Computed values

zinc-blende InP, (P_In + Si_In) complex, charge +2, spin 1/2, about Cs symmetry, nucleus: In with 4 P at 2.55 to 2.62 Å, 6.15 Å from the atom with the most spin by PBEsol on HSE06 geometries (remark: the isotropic part lacks core polarization) → Fermi contact hyperfine parameter a of ¹¹⁵In 130 MHz, ¹¹⁵In dipolar hyperfine coupling T (A∥ = A_iso + 2T) 8.79 MHz